Calculated properties

Task: estimate the HSE result for PdPt3P2Te6 [C2/m] (remark: doubtful: it includes the strain energy of another functional's geometry).
Answer: mixing energy relative to Pd2PTe3 and Pt2PTe3 in the P-3m1 structure 3.362 meV per atom

Q: What does PET-OMat-S (machine-learned potential) give for V7Cr [I4/mmm] (remark: without LO-TO splitting)?
A: The highest phonon wavenumber at q = 0 (without LO–TO splitting) is 275 cm-1.

Q: What does rVV10 give for a sheet of HfPt2Se3Te3 [Cm] (2 layers)?
A: The conduction band minimum below the vacuum level is 4.78 eV.

Q: What does MVS give for the (101) surface of V5WRu4 [P4/mmm] (11.7 Å film)?
A: The density of states N(E) averaged over approximately E_F ± 0.2 eV is 0.962 states/eV per atom.

Task: estimate the sX-LDA result for a (11-20) slab of PbCd2STe2 [P3m1] (film thickness 4.7 Å).
Answer: calculated minimum direct band gap 2.482 eV

Task: estimate the SG4 result for HfZrTiPd4As4 [P1].
Answer: calculated HOMO-LUMO energy gap ΔE_HL 0.000 eV

Q: What does r²SCAN give for a neutral missing W atom (site 2 of 3) in ordered W0.875Mo0.125 [R-3m] (supercell of 32 atoms) (remark: doubtful)?
A: The density of states N(E) averaged over approximately E_F ± 0.4 eV is 0.420 states/eV per atom.

Task: estimate the HSE result for a neutral Ba vacancy (site 1 of 3) in Ba4SeTe3 [Pmmm] (32-atom cell) (remark: doubtful).
Answer: total spin magnetic moment of the cell 2 μ_B

Q: What does HSE give for Au substituting for Zn in Zr4ZnInC2 [P-6m2] (1 in 4)?
A: The density of states N(E) averaged over approximately E_F ± 0.4 eV is 0.430 states/eV per atom.

Q: What does r²SCAN give for Pt2Ni3Sn4 [P3m1]?
A: The cell length a is 4.166 Å and the c-axis lattice parameter is 10.44 Å.

Task: estimate the r²SCAN result for Sn3Ge6Si14P [P1] (close pair).
Answer: cell length a 10.50 Å, unit cell dimension b 10.48 Å, c-axis lattice parameter 11.33 Å and closest separation of the P atom pair 2.614 Å

Q: What does HLE16 give for a (100) slab of CuNb2O6 [P-1] (film thickness 7.3 Å) (remark: not the ground state)?
A: The conduction band minimum below the vacuum level is 7.99 eV.

Q: What does SOGGA give for Ba6Zn6Ge3Sn2Si [P-62m] (remark: doubtful: it includes the strain energy of another functional's geometry)?
A: The E_form is -0.47 eV atom⁻¹.

Task: estimate the SevenNet-l3i5 (machine-learned potential) result for SrPdSb [I41md].
Answer: elastic constant C44 13.34 GPa, ν_H 0.388, longitudinal wave velocity of the polycrystalline aggregate 3.533 km s⁻¹, polycrystalline shear wave velocity 1.514 km s⁻¹ and Debye temperature from elastic wave velocities 168.7 K

Task: estimate the LDA result for a two-dimensional (2D) nanosheet of TiF [R-3m] (thickness 1 layer).
Answer: vacuum work function 4.81 eV

Q: What does r2SCAN+SOC give for Hf3Ti4C7 [R-3m]?
A: The density of states N(E) averaged over approximately E_F ± 0.4 eV is 0.141 states/eV per atom.

Task: estimate the r²SCAN result for a C dopant on a N site in Ca2RhPdN [P4/mmm] (1/6 substitution).
Answer: substitution energy 1.47 eV

Task: estimate the r²SCAN result for a (100) slab of LaPtGe3 [I4mm] (film thickness 9.0 Å) (remark: doubtful).
Answer: density of states N(E) averaged over approximately E_F ± 0.2 eV 0.272 states/eV per atom

Task: estimate the r2SCAN+D3(BJ)-ATM result for a (010) slab of Ga2Al3AsSb4 [Cm] (film thickness 6.4 Å).
Answer: E_vac − E_VBM 5.11 eV

Task: estimate the HSE result for a (100) slab of CaIr2In7 [I4/mmm] (film thickness 9.1 Å).
Answer: calculated energy gap 0.00 eV

Task: estimate the r²SCAN result for a (100) slab of CaTi2N3 [Immm] (film thickness 9.9 Å).
Answer: density of states N(E) averaged over approximately E_F ± 0.2 eV 0.408 states/eV per atom

Task: estimate the LDA result for a (11-20) slab of ZnSiO3 ilmenite (film thickness 4.8 Å).
Answer: E_vac − E_VBM 7.20 eV

Q: What does GGA-PBEsol give for Ge substituting for As (8-fold site) in Sr2Ag4SbAs3 [C222] (1 in 9)?
A: The substitution energy is 0.17 eV.

Task: estimate the TPSS result for Hf2Ti2P5 [C2/m].
Answer: cell volume per atom 18.0 Å^3/atom